Task: estimate the r²SCAN with half a core hole result for an O atom (neighbours Ga at 1.81 Å (which has 4 O), Ga at 1.82 Å (4 O), Zn at 2.00 Å (4 O); 2.37 Å from the defect) at an O vacancy (charge +2; the missing O was bonded to 1 In, 1 Ga and 1 Zn; nearest metals Zn at 2.0 Å, In at 2.3 Å, Ga at 2.5 Å, Zn at 3.1 Å and In at 3.3 Å) in amorphous InGaZnO4 quenched at 270 K/ps (spectral broadening 1 eV, measured ZnO peak used as the energy calibration standard) (remark: such values missed their lab check; a learned potential made the glass).
Answer: oxygen K-edge photoabsorption onset (defined by σ reaching 0.25 Mb) 532.54 eV, O K-edge absorption centroid position in the 528–548 eV window 539.22 eV, oxygen K-edge absorption peak energy (1st of 2 peaks) 536.0 eV and E_peak (O K-edge XAS, 2nd of 2 peaks) 541.6 eV